Calculated properties

With HSE12s, we obtain for neutral $\mathrm{Ga_{Ni}}$ (site 2 of 2) in Ni$_2$GaS$_3$ (Cc) (36-atom cell) an electronic density of states near the Fermi level (within about 0.4 eV) of 0.278 states/eV per atom.
Calculations on full-Heusler TiPd$_2$Sn with GGA-PBEsol yield an electronic density of states near the Fermi level (within about 0.2 eV) of 0.620 states/eV per atom and a Fermi velocity averaged over the Fermi surface of 3.391 10⁵ m/s.
Calculations on O substituting for F (site 1 of 3) in ZnInF5 (C2/c) (1 in 20) with HISS yield a calculated largest energy gap near the Fermi level of 4.842 eV, a calculated HOMO-LUMO energy gap ΔE$_{HL}$ of 4.842 eV, a net spin magnetisation per cell of 1 μB and a maximum spin magnetic moment on a single atom of 0.875 μB.
Calculations on NiPtBi$_2$ (P-3m1) with vdW-DF-C09 yield an incompressibility of 108 GPa.
Calculations on quaternary Heusler MnRhCoSn(110) (8.6 Å film) with GGA-PBEsol yield a mean NN distance of 2.542 Å, a z$_{max}$ − z$_{min}$ of the slab's atomic positions of 6.876 Å and a shortest interatomic contact of 2.441 Å.
With HSE06 hybrid DFT, we obtain for Ga$_2$Al$_2$N$_3$P(11-20) (R3m) (8.2 Å film) (remark: doubtful: it includes the strain energy of another functional's geometry) a surface energy of 0.88 J/m².
Calculations on YSeF (P-6m2) with WC yield an arithmetic mean of the Voigt and Reuss shear moduli of 51.24 GPa, an E$_{Hill}$ of 131.6 GPa, a c$_{11}$ of 190.7 GPa and a c$_{12}$ of 99.81 GPa.
Calculations on FePd$_3$(100) (I4/mmm) (3.8 Å film) with HSE06 hybrid DFT (remark: doubtful: it includes the strain energy of another functional's geometry) yield a surface energy of 1.47 J/m².
With HLE17, we obtain for neutral $\mathrm{In_{i}}$ in Sr$_2$Ag$_3$InGa$_4$ (P-4m2) (30-atom cell) an electronic density of states near the Fermi level (within about 0.4 eV) of 0.415 states/eV per atom.
With r2SCAN meta-GGA, we obtain for CaCuP$_2$(100) (Cmcm) (10.2 Å film) a surface energy of 0.93 J/m².
Calculations on In$_4$GeSb$_2$Se (Fmm2) with r2SCAN meta-GGA yield a volume per atom of 32.5 Å^3/atom.
With GGA-PBEsol, we obtain for $\mathrm{Mo_{Nb}}$ in CrNbCN (R3m) (1 in 7) an electronic density of states near the Fermi level (within about 0.4 eV) of 0.483 states/eV per atom, a spin polarization near E$_F$ of 24.10 %, a net spin magnetisation per cell of 12.12 μB and a maximum spin magnetic moment on a single atom of 1.762 μB.
With GGA-PBEsol, we obtain for $\mathrm{Si_{Ge}}$ in TaNbGe (Pnma) (1 in 8) a ΔE$_{sub}$ of -0.50 eV.
Calculations on neutral $\mathrm{Sc_{Nb}}$ in ScNbSi (I4/mmm) (30-atom cell) with GGA-PBEsol yield an electronic density of states near the Fermi level (within about 0.4 eV) of 0.859 states/eV per atom.
With r2SCAN+SOC, we obtain for neutral $\mathrm{La_{Ag}}$ in La$_5$Ag$_2$Zn (I4/mcm) (32-atom cell) an electronic density of states near the Fermi level (within about 0.4 eV) of 1.067 states/eV per atom.
Calculations on TiRhAs(10-10) (P-62m) (11.1 Å film) with r2SCAN meta-GGA yield a mean NN distance of 2.496 Å, a z$_{max}$ − z$_{min}$ of the slab's atomic positions of 9.696 Å and a shortest interatomic contact of 2.411 Å.